* Hf substituting for Mo near the interface of amorphous HfO2 on single-layer MoS2, 3.0 Å into the monolayer MoS2 from interface 2, at a site bonded to 6 S: HISS (remark: one site in one model; shallow levels aren't counted; a broken-symmetry spin state) lowest-energy charge state when the Fermi level lies at the monolayer MoS2 valence-band edge 1 e, stable charge state with the Fermi level at the conduction band minimum of monolayer MoS2 -2 e
* O vacancy near the interface of an amorphous SiO2 layer on a MoS2 monolayer, 7.5 Å into the amorphous SiO2 from interface 1, at a site bonded to 2 Si: HISS (remark: one site in one model; shallow levels aren't counted; includes a wider rearrangement of the stack) lowest-energy charge state when the Fermi level lies at the monolayer MoS2 valence-band edge 2 e, stable charge state with the Fermi level at the conduction band minimum of monolayer MoS2 0.00 e